According to r²SCAN with semicore states, an O atom (bonded to 3 Ga at 1.82 to 1.99 Å) in amorphous InGaZnO4 (cooled at 270 K/ps) (defect-free, quenched sample 6) (remark: such values missed their lab check; a learned potential made the glass) has a ¹⁷O quadrupolar coupling constant C_Q of 5.77 MHz.